Simulation summary

With rev-vdW-DF2, we obtain for the reaction CCH2CHCCCH2CHC* + O* → CCHCH2CCCHCHC* + OH* on Ir(111) (remark: this method missed its lab check) a barrier height from the separately adsorbed reactants of 1.20 eV. Calculations on the reaction CH$_2$CHCH* + O* → CH$_2$CHC* + OH* on the Ru(0001) surface with rev-vdW-DF2 (remark: this method missed its lab check) yield a barrier height from the separately adsorbed reactants of 1.42 eV. Calculations on the reaction Rh(acac)(cod)* + O* → Rh(CH3C(O)CHC(CH2)O)(cod)* + OH* on Rh(111) (acac: acetylacetonate, cod: 1,5-cyclooctadiene) with rev-vdW-DF2 (remark: this method missed its lab check) yield a barrier height from the separately adsorbed reactants of 1.04 eV. With optB88-vdW//rev-vdW-DF2, we obtain for the reaction of adsorbed MoCl$_4$ with adsorbed Si to give adsorbed MoCl$_3$ and adsorbed SiCl on Mo(110) pre-covered with 10.7 Si atoms per nm² (slab area 1.12 × 10⁻¹⁴ cm² per cell) (remark: the same calculation in rev-vdW-DF2 missed its lab check on clean surfaces' barriers; an adsorbed state may be short-lived; the saddle has no imaginary mode on a rigid slab; the surface itself rearranges; a lower minimum lies just before the saddle) a barrier height from the separately adsorbed reactants of 0.21 eV. Calculations on the reaction of adsorbed MoCl$_2$ with adsorbed H to give adsorbed MoCl and HCl on the Si-terminated hexagonal MoSi$_2$(10$\bar{1}$1) surface with r²SCAN+rVV10//rev-vdW-DF2 (remark: the same calculation in rev-vdW-DF2 missed its lab check; a bond is so stretched that an adsorbate may be little more than its pieces; the saddle is only one stage's, and another may be higher; the path may not begin at the reactant's pose; DFT didn't follow the whole path) yield a barrier height from the separately adsorbed reactants of 1.48 eV. Calculations on the surface reaction TiCl* + H* → Ti* + HCl* on the Al-terminated Al$_3$Ti(110) surface with rev-vdW-DF2 (remark: this method missed its lab check; a lower minimum lies just before the saddle) yield a barrier height from the separately adsorbed reactants of 2.25 eV.